Simulation summary

DFT-LDA run on GaInO3 in R3c finished: calculated energy gap = 1.38 eV; vs lab value: GaInO3 (β-Ga2O3 type, C2/m): band gap = 3.3 eV (approximate)